Simulation summary

## rhombohedral LiMgH3 [R-3], Co_Li, 1 of 8 replaced
SevenNet-l3i5 (machine-learned potential) results
substitution energy E_sub: 0.78 eV

## monoclinic La2Ir2Ni [C2/m], Ag_Ir, 1 of 12 replaced
BEEF-vdW results
remark: doubtful: it includes the strain energy of another functional's geometry
substitution energy E_sub: 1.14 eV

## La4Ge2As [I-42d], Si substituting for As, 1 in 4
r2SCAN+SOC results
remark: doubtful: it includes the strain energy of another functional's geometry
substitution energy E_sub: 1.80 eV

## orthorhombic Cd3ZnS3Se [Amm2], In_Cd (next to 2 S and 2 Se), 1 of 12 replaced
DFT-PBEsol results
substitution energy E_sub: 0.73 eV

## monoclinic AgBi2Se3Cl [P2_1/m], S_Cl, 1 of 4 replaced
MACE-MPA-0 (machine-learned potential) results
substitution energy E_sub: 1.63 eV

## h-YInO3, Nb_In, 1 of 6 replaced
DFT-HSE06 results
substitution energy E_sub: -1.90 eV

## cubic Ag3NbS4 [P-43m], Cd_Ag, 1 of 12 replaced
DFT-PBEsol results
substitution energy E_sub: 0.59 eV

## orthorhombic CoNi3Si8 [Fmmm], Sn_Si, 1 of 16 replaced
DFT-PBEsol results
substitution energy E_sub: 1.48 eV

## rhombohedral Ti8C5 [R-3m], Ta_Ti (3-fold site), 1 of 16 replaced
DFT-HSE06 results
remark: doubtful: it includes the strain energy of another functional's geometry
substitution energy E_sub: 0.21 eV

## tetragonal Li2VF6 [P4_2/mnm], Zn_Li, 1 of 8 replaced
r2SCAN+rVV10 results
remark: doubtful: it includes the strain energy of another functional's geometry
substitution energy E_sub: 1.64 eV

## rhombohedral Pd3CuSe6 [R3], Cl_Se (site 1 of 2), 1 of 24 replaced
r2SCAN+rVV10 results
remark: doubtful: it includes the strain energy of another functional's geometry
substitution energy E_sub: -0.45 eV

## rhombohedral CaMn2SnO6 [R3], Mg_Mn (site 2 of 2), 1 of 8 replaced
r2SCAN+rVV10 results
substitution energy E_sub: -1.87 eV

## InAs, P_In, 1 of 16 replaced
DFT-r2SCAN results
substitution energy E_sub: 2.62 eV

## monoclinic Cd2HgS3 [Cm], Cl_S (site 2 of 6), 1 of 18 replaced
DFT-HSE06 results
remark: doubtful: it includes the strain energy of another functional's geometry
substitution energy E_sub: 0.42 eV

## tetragonal Ni2ZrGe2 [P4/nmm], Si_Ge (5-fold site), 1 of 16 replaced
rev-vdW-DF2 results
remark: doubtful: it includes the strain energy of another functional's geometry
substitution energy E_sub: -0.75 eV

## monoclinic In3Ga3AlSb7 [Cm], Sn_In (site 2 of 3), 1 of 9 replaced
BEEF-vdW results
remark: doubtful: the k-mesh, or the interpolation on it, may be too coarse
substitution energy E_sub: 0.36 eV

## ScZr3O [Pm-3m], Bi substituting for Sc, 1 in 8
DFT (LDA) results
remark: doubtful: it includes the strain energy of another functional's geometry
substitution energy E_sub: 0.09 eV

## 3R-GaSe, Ir_Se (site 1 of 2), 1 of 14 replaced
DFT-HSE06 results
remark: doubtful: it includes the strain energy of another functional's geometry
substitution energy E_sub: 3.80 eV

## Cd2Hg3Zn3Te8 [P-4], Al substituting for Zn (site 2 of 2), 1 in 6
DFT-r2SCAN results
remark: doubtful
substitution energy E_sub: 0.50 eV

## ZrIrCo4 [F-43m], Zn substituting for Co, 1 in 16
DFT-PBEsol results
substitution energy E_sub: -0.09 eV

## SC16 GaAs, Bi_As, 1 of 16 replaced
PET-OMat-S (machine-learned potential) results
substitution energy E_sub: 0.95 eV

## tetragonal SrZnBiF [P4/nmm], Si_Bi, 1 of 8 replaced
DFT-HSE06 results
remark: doubtful: it includes the strain energy of another functional's geometry
substitution energy E_sub: 0.70 eV

## tetragonal Cu2CdGeTe4 [I-42m], Ti_Cd, 1 of 5 replaced
vdW-DF2 results
remark: doubtful: it includes the strain energy of another functional's geometry
substitution energy E_sub: -0.40 eV

## La8PtAs3Te4 [R-3m], S substituting for Te (site 1 of 2), 1 in 8
r2SCAN+SOC results
remark: doubtful: it includes the strain energy of another functional's geometry
substitution energy E_sub: -0.51 eV

## AuSbTe2 [Cmmm], Bi substituting for Te, 1 in 16
optB88-vdW results
remark: doubtful: it includes the strain energy of another functional's geometry
substitution energy E_sub: -0.04 eV

## Zn4S3Te [Cm], Cl substituting for S (site 5 of 6), 1 in 12
r2SCAN+D4 results
substitution energy E_sub: 1.80 eV

## hexagonal Zr5CSb3 [P6_3/mcm], Ti_Zr (17-fold site), 1 of 20 replaced
DFT-PBEsol results
substitution energy E_sub: 0.70 eV

## CaSi2O5 [P-1], Ga substituting for Si (site 5 of 5), 1 in 8
MACE-MPA-0 (machine-learned potential) results
substitution energy E_sub: 3.86 eV

## trigonal BaCaCu2Si2 [P-3m1], Al_Si, 1 of 8 replaced
MS-B86bl results
remark: doubtful: it includes the strain energy of another functional's geometry
substitution energy E_sub: 0.62 eV

## 2H-WS2, Ge_S, 1 of 16 replaced
r2SCAN+rVV10 results
substitution energy E_sub: 3.96 eV

## Ag3VSSe3 [R3m], Cl substituting for S, 1 in 4
vdW-DF2 results
substitution energy E_sub: -0.29 eV

## hexagonal LaAuAs [P6_3/mmc], Si_As, 1 of 8 replaced
MACE-MPA-0 (machine-learned potential) results
substitution energy E_sub: -0.15 eV